First-principles data

formula	space group	method	magnetization M [μB/atom]
MnRh	Pm-3m	r²SCAN	2.09